Calculated properties

[HISS] Si dangling bond (Ge, O, Si back bonds) near the interface in HfO2/SiO2/Si0.75Ge0.25(001) strained to match Si, 0.6 Å into the Si0.75Ge0.25 from interface 1, the upper (001) face of Si0.75Ge0.25 against SiO2, total charge +1, reaction: Si-H → bare Si + H on a nearby anion (remark: one path at one site in one model; the same calculation in HSE06 missed its lab check): reverse barrier = 0.15 eV
[rev-vdW-DF2//r2SCAN+rVV10] adsorbate-free α-quartz SiO2(0001) slab capped by siloxane linkages, reaction ZrCl4 → ZrCl3* + Cl* (dissociative adsorption), periodic cell with a 1.44 nm² cross section (remark: r2SCAN+rVV10 missed its lab check on barriers; another bond may react more easily; may be largely strain): reverse barrier = -0.01 eV
[RPBE] Si dangling bond with threefold C back-bonding near the nitrided SiO2/4H-SiC interfaces on the polar c-plane faces, 0.7 Å into the 4H-SiC from interface 1, the Si face, (0001), of 4H-SiC against nitrided SiO2, total charge 0, reaction: Si-H + HCl → Si-Cl + H2 (remark: one path at one site in one model; the products have a lower arrangement; not checked against measurements): reverse barrier = 1.09 eV, reaction energy (final less initial state) = -0.12 eV
[RPBE//r2SCAN+rVV10] otherwise H-covered Ge(001)-2×1, reaction Sb(CH3)3(g) → Sb(CH3)2* + CH3* (dissociative adsorption) at the two atoms of one dimer (bare Ge and bare Ge), 2.56 nm² cell (remark: r2SCAN+rVV10 missed its lab check on barriers; one fragment hasn't reached its own site; other bonds change too): reverse barrier = 1.71 eV
[HSE06-D3(BJ)//r2SCAN+rVV10] 4H-SiC(0001) with a monolayer of H (one on each outermost Si atom), etch step (*C)SiF3 + HF(g) → *CH + SiF4(g) (HF breaking the last Si-C back bond; once the site has reacted with 2 HF), periodic slab with a lateral area of 0.98 nm² (remark: r2SCAN+rVV10 missed its lab check on barriers; a higher saddle may lie on the way; may include the relief of strain in an etched pit; on the hexagonally stacked one of this polytype's two terraces; other bonds change too; the saddle covers only a later part of the step; the saddle covers only part of the step): reverse barrier (from the adsorbed products) = 4.85 eV
[r2SCAN+rVV10] clean (111) face of In2O3 in the bixbyite structure, etch step *OH + *OH → *O + H2O(g) (H2O forming from OH and a neighbouring OH; once the site has reacted with 2 HCl), periodic slab with a lateral area of 1.78 nm² (remark: not checked against measurements; the initial surface may have a lower form; the product is barely a minimum): reverse barrier (from the adsorbed products) = 0.01 eV
[r2SCAN+rVV10] β-Si3N4(0001) with 6.0 NH2 and 6.0 NH per nm², etch step (*N)2(*NH)SiF + HCl(g) → (*N)(*NH)SiClF + *NH (HCl breaking the Si-N back bond (to *N)), 1.50 nm² cell (remark: this method missed its lab check on barriers; a higher saddle may lie on the way; the saddle covers only a later part of the step; the saddle covers only part of the step): reverse barrier = 0.28 eV
[RPBE] near-interface Ge dangling bond with three Ge–Si back bonds in the SiO2/unstrained Si0.75Ge0.25(001) system, 0.5 Å into the Si0.75Ge0.25 from interface 2, total charge 0, reaction: Ge• + NH3 → Ge-NH2 + H (remark: one path at one site in one model; the bonds that change differ from those named; the released atom ends up bonded, not free; the products have a lower arrangement; not checked against measurements): reverse barrier = 0.36 eV
[LC-ωPBE] Si dangling bond back-bonded to three Si atoms near the SiO2/Si(001) interface (model 3), 0.8 Å into the Si from interface 2, total charge 0, reaction: Si• + H2O → Si-OH + H (remark: one path at one site in one model; the bonds that change differ from those named; the released atom ends up bonded, not free; the products have a lower arrangement; not checked against measurements): reverse barrier = 0.95 eV
[HSE06] near-interface Ge DB (three O back bonds) in nitrided GeO2 on Ge(001), 5.1 Å into the amorphous GeO2 from interface 1, total charge 0, reaction: Ge• + HF → Ge-F + H (remark: one path at one site in one model; the released atom ends up bonded, not free; an end point may not be fully relaxed; more than one step, with one saddle converged; the path dips below its end; not checked against measurements): reverse barrier = 1.73 eV
[HSE06-D3(BJ)//r2SCAN+rVV10] clean Si(001)-(2×1) with a top layer of Sb, reaction In (adatom) + Sb (top layer) → In (top layer) + Sb (adatom) (an adatom's exchange into the top layer), 2.36 nm² slab cell (remark: not checked against measurements; its electronic state is in doubt): reverse barrier (largest rise from a minimum to a saddle) = 0.52 eV
[HISS] N vacancy near the interface of SiO2 on the polar faces of Al0.25Ga0.75N, 3.9 Å into the Al0.25Ga0.75N from interface 1, the metal face, (0001), of Al0.25Ga0.75N against SiO2, total charge +2, reaction: H in the N vacancy → the vacancy + H on a nearby anion (remark: one path at one site in one model; the products have a lower arrangement; not checked against measurements): reverse barrier = 1.14 eV, reaction energy (final less initial state) = 1.24 eV
[rev-vdW-DF2//r2SCAN+rVV10] Si(100)-(2×1):Br with one Br on each dimer atom, etch step (*Si)2(*SiBr)SiBr + F(g) → (*Si)2SiBrF + *SiBr• (F• breaking the Si-Si dimer bond), lateral cell area of 1.18 nm² (remark: r2SCAN+rVV10 missed its lab check on barriers; a barrierless path may exist; a lower path may exist; its electronic state is in doubt; other bonds change too; semilocal DFT tends to lower or remove radicals' barriers; the etchant has already bound at the start; the path was followed in a higher electronic state; the saddle covers only part of the step; the saddle may be that of another motion): reverse barrier = 0.28 eV
[RPBE//r2SCAN+rVV10] clean (0001) surface of Ru, reaction Ru(EtCp)2 → Ru(EtCp)* + EtCp* (dissociative adsorption), 1.01 nm² slab cell (remark: r2SCAN+rVV10 missed its lab check on barriers; a higher saddle may lie on the way; crowded by its periodic images; the saddle covers only a later part of the step; the saddle covers only part of the step): reverse barrier = 1.37 eV
[ωB97M-V//r2SCAN+rVV10] bare GaP(110), reaction Zn (adatom) + Ga (top layer) → Zn (top layer) + Ga (adatom) (an adatom's exchange into the top layer), 1.25 nm² slab cell (remark: not checked against measurements): reverse barrier = 1.35 eV
[rev-vdW-DF2//r2SCAN+rVV10] clean IrO2(110) surface, etch step *OH + *OH → *O + H2O(g) (H2O forming from OH and a neighbouring OH; once the site has reacted with 2 HCl), lateral cell area of 1.20 nm² (remark: not checked against measurements; its electronic state is in doubt; the initial surface may have a lower form): reverse barrier (from the adsorbed products) = 1.15 eV
[RPBE//r2SCAN+rVV10] hydroxylated m-ZrO2 ((-111)) with surface densities of 2.3 terminal OH, 2.3 bridging OH and 2.3 H2O per nm², reaction O-H* + Hf(NEtMe)4 → O-Hf(NEtMe)3* + HNEtMe (first ligand exchange), 1.33 nm² slab cell (remark: r2SCAN+rVV10 missed its lab check on barriers; a higher saddle may lie on the way; the saddle covers only a later part of the step; the saddle covers only part of the step): reverse barrier (from the adsorbed products) = 0.21 eV
[RPBE//r2SCAN+rVV10] hydroxylated wurtzite ZnO(10-10), with 3.0 terminal OH, 3.0 bridging OH and 3.0 H2O per nm², reaction O-H* + Zr(NMe2)4 → O-Zr(NMe2)3* + HNMe2 (first ligand exchange), 1.34 nm² cell (remark: r2SCAN+rVV10 missed its lab check on barriers; a barrierless path may exist; a higher saddle may lie on the way; a lower path may exist; the saddle covers only a later part of the step; the saddle covers only part of the step): reverse barrier (from the adsorbed products) = 0.00 eV